Simulation summary

Within r2SCAN+rVV10, Rh3SbTe2 (P63/mmc) is found to have an incompressibility of 148 GPa.
trigonal CaGe2S2 (P-3m1, trigonal) was studied in r²SCAN, where its incompressibility equals 56 GPa.
Within r²SCAN, hexagonal YGaO3 (P63cm, hexagonal) is found to have an incompressibility of 174 GPa.
triclinic Sm2SiO4(SeO4) (P-1, triclinic) was studied in r2SCAN+rVV10, where its incompressibility equals 123 GPa.
Within r²SCAN, monoclinic Sc2Ti2C3 (C2/m, monoclinic) is found to have an incompressibility of 151 GPa.
rhombohedral Ba5Bi2Te2 (R3, rhombohedral) was studied in r2SCAN+rVV10, where its incompressibility equals 29 GPa.
Within r2SCAN+rVV10, tetragonal CdSnBi2 (I-42d, tetragonal) is found to have an incompressibility of 36 GPa.
rhombohedral Li3Ga4SbTe6 (R3, rhombohedral) was studied in r²SCAN, where its incompressibility equals 34 GPa.
tetragonal Nb3F7 (I4/mmm, tetragonal) was studied in r2SCAN+rVV10, where its incompressibility equals 40 GPa.
trigonal Ba5Al12SnO24 (P3, trigonal) was studied in r²SCAN, where its incompressibility equals 83 GPa.
Within r²SCAN, hexagonal Ti2WMoC4 (P63mc, hexagonal) is found to have an incompressibility of 323 GPa.
Within r2SCAN+rVV10, Tl(IO3)(SeO4) (P-1) is found to have an incompressibility of 20 GPa.